Formula	Symmetry	Case	Theory	Electron affinity [eV]
AcBr2I(110) surface	Cmcm	8.9 Å thick film	LDA	3.4